| Formula | Space group | Case | Method | Result | measured |
|---|---|---|---|---|---|
| NaCl-type lithium iodide | - | - | HSE06 hybrid DFT | theoretical band gap 5.31 eV | band gap 6.1 eV (rock salt, mostly low-temperature values) |
| TlCs2As3P4 | No. 62 | - | r2SCAN+rVV10 | theoretical least direct gap 1.60 eV | - |
| Be2MgS3 | No. 36 | - | r2SCAN+rVV10 | shear modulus 43 GPa; Young's modulus 110 GPa | - |
| InSbTe3 | Pnma | - | HSE06+D3 | theoretical least direct gap 1.08 eV; theoretical band gap with spin-orbit coupling 0.66 eV; density 6.64 g/cm³; energy above competing phases 36 meV/atom | - |
| Zr4B4BiS | No. 187 | spin-orbit: if heavy | the Boltzmann equation for a metal (on r2SCAN's electron-phonon coupling, with PBEsol's spin-orbit correction) | phonon-limited resistivity at 300 K in r2SCAN, with any correction for spin-orbit coupling 20.23 μΩ cm; phonon-limited resistivity at 300 K along the best direction in r2SCAN, with any correction for spin-orbit coupling 14.70 μΩ cm; ratio of the highest to the lowest resistivity by direction in r2SCAN, with any correction for spin-orbit coupling 5.57; mean free path of electrons at 300 K in r2SCAN, with any correction for spin-orbit coupling 10.2 nm; Drude lifetime of the electrons at 300 K in r2SCAN, with any correction for spin-orbit coupling 13.4 fs; resistivity at 300 K of a square wire 8 nm wide in r2SCAN, with any correction for spin-orbit coupling 26.4 μΩ cm | - |
| BeZnTe2 | No. 115 | temperature: 300, mass of: Zn, mass: 9.0 | Boltzmann equation in r2SCAN+rVV10, with Zn's mass set to 9 | share of the lattice thermal conductivity that is tunnelling between modes at 300 K by the Boltzmann equation in r2SCAN, with one element's mass changed 0.15 %; share of the heat-carrying phonons' scattering that is by four-phonon collisions at 300 K by the Boltzmann equation in r2SCAN, with one element's mass changed 10.7 %; free path beyond which half of the heat is carried at 300 K by the Boltzmann equation in r2SCAN, with one element's mass changed 123.0 nm; lattice thermal conductivity along a at 300 K by the Boltzmann equation in r2SCAN, with one element's mass changed 38.33 W/(m K); lattice thermal conductivity along b at 300 K by the Boltzmann equation in r2SCAN, with one element's mass changed 38.33 W/(m K); lattice thermal conductivity along c at 300 K by the Boltzmann equation in r2SCAN, with one element's mass changed 34.06 W/(m K) | - |
| Ti4Mg8O7N5 | No. 12 | - | r2SCAN meta-GGA | shear modulus 157 GPa; Young's modulus 373 GPa | - |
| VMg2N2F | No. 194 | - | r2SCAN meta-GGA | bulk modulus 135 GPa | - |
| Ti7La4Pb4O24 | No. 143 | - | r2SCANh | theoretical band gap 3.28 eV | - |
| CoThGe | No. 62 | - | r2SCAN meta-GGA | root-mean-square Fermi velocity 2.90 10⁵ m/s | - |
| PtSiS | Pca21 | - | Slack's formula on r2SCAN's elastic constants | lattice thermal conductivity at 300 K by Slack's formula 13.8 W/(m K) | - |
| Sn3SbTe2 | No. 164 | (12-32)-oriented surface | r2SCAN+rVV10 | surface energy 0.44 J/m² | - |